Calculated properties

r²SCAN gives IrNaSe2 in R-3m, #166 a density of 7.572 g/cm³, a mean distance to the nearest neighbour of 2.640 Å, a lattice constant a of 3.813 Å, a lattice constant c of 19.50 Å and a mean distance from the Na site to its 6 nearest neighbours of 2.982 Å.
PET-OMat-S (machine-learned potential) gives Pd3HgO6 in Cmmm a lowest optical phonon at the zone centre (negative if imaginary) of 80.11 cm⁻¹.
HSE gives I5In4Rb in I4/m, #87 (+2.25% biaxial strain parallel to (001)) a volume of 47.0 Å³ per atom.
r²SCAN predicts that AlCa3Ga2NbO14Si2 in C2, #5 has a shortest distance from Ga to its first shell of neighbours of 1.830 Å and a longest distance from Ga to its first shell of neighbours of 1.858 Å.
r²SCAN gives Y2SiMoO8 in I-4 a volume of 11.6 Å³ per atom.
HSE03 gives BaGe2LaZn2 in P-3m1, #164 a theoretical band gap of 0.00 eV.
PET-MAD-S 1.6 (machine-learned potential) gives TaNbGe2Si2 in Amm2 (remark: without LO-TO splitting) a highest zone-center phonon of 292 cm⁻¹.
r²SCAN predicts that CoTa2 in I4/mcm, #140 has a density of states within about 0.4 eV of the Fermi level of 0.868 states/eV per atom and a highest zone-centre vibration of the computed cell of 326.6 cm⁻¹.
GGA-PBEsol predicts that Ca3Ir2Au in P4/mmm (remark: doubtful) has a density of states within about 0.2 eV of the Fermi level of 0.338 states/eV per atom.
HSE12 gives rhombohedral Sb in R-3m (-1% biaxial strain in the (11-20) plane) a theoretical band gap of 0.00 eV. When unstrained Sb (amorphous) is measured, the band gap is 0.1 eV.
r²SCAN predicts that ordered Ga0.125Al0.875N in Cmmm, #65 (+2% biaxial strain parallel to (001)) (remark: without LO-TO splitting) has a highest zone-center phonon of 758 cm⁻¹.
MS2 predicts that CuAlTe2 in I-42d has a theoretical smallest direct gap of 1.564 eV. Experimentally, it has a band gap of 2.06 eV (chalcopyrite, 300 K).